Q: What does PW91 give for Na3LiH4 (Pm-3m) (remark: doubtful: the cell and its end members may not have kept one structure)?
A: The formation energy referenced to the Fm3̄m phases of LiH and NaH is 44.95 meV/atom.